1. amorphous InGaZnO4 (cooled at 3 K/ps), O atom (bonded to 1 In, 1 Ga and 2 Zn; 3.71 Å from the defect) at interstitial H (charge +1; as a hydroxyl; nearest metals Ga at 2.3 Å, Ga at 2.6 Å, In at 2.8 Å, In at 3.1 Å and In at 3.1 Å): DFT (r2SCAN) (remark: not checked against measurements; a learned potential made the glass; without the cell's charged background, about 0.2 eV higher per unit of positive charge; with the core hole its sign may differ) ΔE$_B$(O 1s, initial state) with respect to the pristine-film O average -0.59 eV, O 1s binding energy shift in the initial-state approximation, relative to the same atom without the defect 0.03 eV